DFT results

SnO, N substituting for O in a sheet, 25% N
functional: WC
work function Φ: 4.81 eV

monoclinic Mn3Ga2Al2 (C2/m), (100) surface plane, 4.0 Å film
functional: PBEsol
work function Φ: 4.30 eV

tetragonal Sc3Ru2Au (P4/mmm), (110) surface plane, 9.2 Å film
functional: PBEsol
work function Φ: 4.08 eV

trigonal PdF3 (P321), (10-10) surface plane, 10.9 Å film
functional: PBEsol
work function Φ: 7.97 eV

tetragonal Mg3RhCu2 (P4/mmm), (110) surface plane, 6.6 Å film
functional: rev-vdW-DF2
work function Φ: 4.26 eV

LaPdSn2 (Cmcm), (001) surface, 6.9 Å film
functional: PBEsol
work function Φ: 4.06 eV

tetragonal V3Te2 (I4/mmm), sheet, 1 layer
functional: r2SCAN+rVV10
work function Φ: 4.00 eV

cubic TaCoNiAl (F-43m), (110) surface plane, 8.3 Å film
functional: HISS
work function Φ: 4.51 eV

monoclinic BaAg3Sb2 (C2/m), (100) surface plane, 7.9 Å film
functional: r2SCAN+SOC
work function Φ: 3.47 eV

Zr2ZnAl (I4/mmm), (100) surface, 6.4 Å film
functional: HISS
work function Φ: 3.73 eV

VSn2 (I4/mcm), (101) surface, 4.1 Å film
functional: HSE06
remark: doubtful
work function Φ: 4.12 eV

VCr2Mn (I4/mmm), (100) surface, 10.0 Å film
functional: r²SCAN
work function Φ: 4.86 eV

monoclinic RhCuSe4 (P2/m), (100) surface plane, 19.2 Å film
functional: HSE06
work function Φ: 6.21 eV

Sc2TeSe (P-6m2), (11-20) surface, 5.8 Å film
functional: WC
work function Φ: 3.05 eV

tetragonal ScHf4Rh5 (P4/mmm), (101) surface plane, 9.5 Å film
functional: HSE06
work function Φ: 3.61 eV

Mn2Te3 (P63/mcm), (10-11) surface, 6.1 Å film
functional: LDA
work function Φ: 4.74 eV

rhombohedral CuInSn (R-3m), (11-20) surface plane, 6.7 Å film
functional: PBEsol
work function Φ: 4.31 eV

orthorhombic Ti5Ni6Al (Immm), (001) surface plane, 17.9 Å film
functional: vdW-DF2
work function Φ: 4.25 eV

Fe3CoPtNi (P4mm), (110) surface, 3.7 Å film
functional: PBEsol
work function Φ: 4.92 eV

ScTiPd2 (P4/mmm), (110) surface, 8.9 Å film
functional: HSE06
work function Φ: 3.73 eV

BaRh2In, (10-10) film, about 12 Å thick (on the ordered crystal's own axes)
functional: HSE06
work function Φ: 2.93 eV

HfNb2MoC4 (C2/m), (010) surface, 6.3 Å film
functional: BEEF-vdW
work function Φ: 4.15 eV

tetragonal TaCo5Al4 (P4/mmm), (110) surface plane, 7.9 Å film
functional: mBEEF
work function Φ: 4.76 eV

tetragonal Ga2Sn2Bi (I4/mmm), (101) surface plane, 3.8 Å film
functional: TASK
work function Φ: 4.13 eV